Computed values

Task: estimate the HSE06 hybrid DFT result for Hg on Ga's site in CuAu-I ordered InGaAs2 [P-4m2] (an ordered alloy, in its lowest form at each charge) (remark: not checked against measurements).
Answer: trace of the relaxation volume tensor for q = -1, E_F at the VBM 10.3 Å³, ΔV_rel (q = -1, E_F = E_C) -6.4 Å³, slope of defect formation energy vs. (001) biaxial tensile strain, charge state -1, Fermi level at VBM -20 meV/% and uniaxial-stress strain coefficient of the formation energy along [100], indexed in the tetragonal cell, tensile strain positive, q = -1, Fermi energy at the valence-band edge -10 meV/%

Task: estimate the DD-r2SCAN result for Zn_Si–Zn_Si in silicon (lowest-energy configuration for each charge state).
Answer: trace of the relaxation volume tensor for q = -2, E_F at the VBM 5.9 Å³, ΔV_rel (q = -2, E_F = E_C) 11.3 Å³, slope of defect formation energy vs. (001) biaxial tensile strain, charge state -2, Fermi level at VBM -46 meV/%, dE_f/dε for uniaxial stress ∥ [110] (ε > 0 in tension, q = -2, E_F = E_VBM, min. over orientations) -69 meV/% and max ∂E_form/∂ε for [110] uniaxial stress, tension positive, maximum taken over orientations, charge state q = -2, ε_F = VBM 27 meV/%